DFT results

[HSE06 on r2SCAN geometries] amorphous InGaZnO4 of low density (5.53 g/cm³), O atom (bonded to 2 In, 1 Ga and 1 Zn; 3.10 Å from the defect) at an O vacancy (charge +2; the missing O was bonded to 1 In, 1 Ga and 1 Zn; nearest metals Zn at 2.4 Å, In at 2.5 Å, Ga at 2.7 Å, Zn at 3.0 Å and In at 3.2 Å) (remark: such values missed their lab check; a learned potential made the glass): NQCC C_Q for ¹⁷O = -2.95 MHz
[HSE06 on r2SCAN geometries] amorphous InGaZnO_x (In/Ga/Zn molar ratio 5/1/3), O atom (bonded to 2 In and 2 Zn at 1.95 to 2.19 Å) (the lower in coupling of 2 such), defect-free, quenched sample 2 (remark: such values missed their lab check; a learned potential made the glass): NQCC C_Q for ¹⁷O = -1.76 MHz
[HSE06 on r2SCAN geometries] amorphous In-Ga-Zn oxide (In:Ga:Zn = 3:1:2), O atom (bonded to 2 In and 1 Zn; to 3 In and 1 Zn without the defect; 2.61 Å from the defect) at an O vacancy holding two H (charge 0; as two H on metals; the missing O was bonded to 2 In and 1 Ga; nearest metals Ga at 1.8 Å, In at 2.1 Å, In at 2.4 Å, Ga at 3.4 Å and Zn at 3.5 Å) (remark: such values missed their lab check; a learned potential made the glass): NQCC C_Q for ¹⁷O = 5.05 MHz
[r2SCAN] amorphous In-Zn oxide (In:Zn = 1:5), O atom (bonded to 1 In and 4 Zn; 2.71 Å from the defect) at an O vacancy holding two H (charge 0; as two H on metals; the missing O was bonded to 3 In; nearest metals In at 2.0 Å, In at 2.3 Å, In at 2.8 Å, Zn at 3.5 Å and Zn at 3.6 Å) (remark: such values missed their lab check; a learned potential made the glass): NQCC C_Q for ¹⁷O = 1.57 MHz, η_Q = 0.59
[r2SCAN] amorphous In2O3, O atom (bonded to 4 In at 2.08 to 2.27 Å), defect-free, quenched sample 4 (remark: such values missed their lab check; a learned potential made the glass): NQCC C_Q for ¹⁷O = -2.89 MHz, η_Q = 0.61
[HSE06 on r2SCAN geometries] amorphous InGaZnO_x (In/Ga/Zn molar ratio 2/1/1), O atom (bonded to 2 In and 2 Zn; 2.39 Å from the defect) at an O vacancy (charge 0; the missing O was bonded to 2 In, 1 Ga and 1 Zn; nearest metals Zn at 1.4 Å, In at 2.3 Å, In at 2.4 Å, Ga at 2.4 Å and Zn at 3.5 Å) (remark: such values missed their lab check; a learned potential made the glass; it may ionize in a larger cell): NQCC C_Q for ¹⁷O = -2.39 MHz
[r2SCAN] amorphous InGaZnO_x (In/Ga/Zn molar ratio 1/3/2), O atom (bonded to 1 In, 1 Ga and 2 Zn; 2.96 Å from the defect) at an O vacancy holding one H (charge +1; as H on metal; the missing O was bonded to 1 Ga and 3 Zn; nearest metals Ga at 1.7 Å, Zn at 2.1 Å, Zn at 2.1 Å, Zn at 2.3 Å and Ga at 3.0 Å) (remark: such values missed their lab check; a learned potential made the glass): NQCC C_Q for ¹⁷O = -3.02 MHz, η_Q = 0.14
[LAK on r2SCAN geometries] a-InGaO (In:Ga = 1:5), O atom (bonded to 3 Ga at 1.87 to 1.92 Å), defect-free, quenched sample 2 (remark: such values missed their lab check; a learned potential made the glass): NQCC C_Q for ¹⁷O = 6.65 MHz
[r2SCAN] amorphous InGaZnO_x (In/Ga/Zn molar ratio 10/1/1), O atom (bonded to 3 In and 1 Ga at 1.89 to 2.31 Å), defect-free, quenched sample 3 (remark: such values missed their lab check; a learned potential made the glass; the sign means little, as η is near 1): NQCC C_Q for ¹⁷O = -2.19 MHz, η_Q = 0.96
[r2SCAN] a-InGaO (In:Ga = 1:1), O atom (bonded to 2 In and 2 Ga at 1.86 to 2.31 Å), defect-free, quenched sample 2 (remark: such values missed their lab check; a learned potential made the glass): NQCC C_Q for ¹⁷O = 2.66 MHz, η_Q = 0.62
[r2SCAN with semicore states] amorphous InGaZnO_x (In/Ga/Zn molar ratio 1/1/2), O atom (bonded to 1 Ga and 3 Zn at 1.87 to 2.23 Å), defect-free, quenched sample 1 (remark: such values missed their lab check; a learned potential made the glass): NQCC C_Q for ¹⁷O = -3.12 MHz
[HSE06 on r2SCAN geometries] non-crystalline Ga2O3, O atom (bonded to 3 Ga at 1.87 to 1.96 Å), defect-free, quenched sample 3 (remark: such values missed their lab check; a learned potential made the glass): NQCC C_Q for ¹⁷O = 4.57 MHz
[HSE06 on r2SCAN geometries] a-InGaO (In:Ga = 3:1), O atom (bonded to 3 In and 1 Ga; 2.82 Å from the defect) at interstitial H (charge -1; as a hydroxyl; nearest metals In at 2.5 Å, In at 2.5 Å, In at 2.8 Å, In at 3.0 Å and In at 3.1 Å) (remark: such values missed their lab check; a learned potential made the glass; it may ionize in a larger cell; metals trap two of the electrons, and in HSE06 such forms are almost never as stable as charge +1; includes a lasting rearrangement of the glass): NQCC C_Q for ¹⁷O = -2.75 MHz
[r2SCAN] a-InZnO (In:Zn = 1:2), O atom (bonded to 3 In and 1 Zn; 2.97 Å from the defect) at an O vacancy (charge +2; the missing O was bonded to 3 In and 2 Zn; nearest metals Zn at 2.2 Å, In at 2.4 Å, In at 2.4 Å, Zn at 2.4 Å and In at 2.6 Å) (remark: such values missed their lab check; a learned potential made the glass): NQCC C_Q for ¹⁷O = 1.46 MHz, η_Q = 0.34
[HSE06 on r2SCAN geometries] amorphous InGaZnO_x (In/Ga/Zn molar ratio 3/1/1), O atom (bonded to 1 In and 3 Zn at 1.92 to 2.15 Å), defect-free, quenched sample 1 (remark: such values missed their lab check; a learned potential made the glass): NQCC C_Q for ¹⁷O = -3.64 MHz
[HSE06 on r2SCAN geometries] amorphous InGaZnO_x (In/Ga/Zn molar ratio 1/2/1), O atom (bonded to 3 Zn; 3.12 Å from the defect) at an O vacancy (charge 0; the missing O was bonded to 1 In, 2 Ga and 1 Zn; nearest metals Ga at 1.6 Å, In at 1.6 Å, Zn at 1.9 Å, Ga at 3.2 Å and Ga at 3.2 Å) (remark: such values missed their lab check; a learned potential made the glass; includes a lasting rearrangement of the glass): NQCC C_Q for ¹⁷O = 4.11 MHz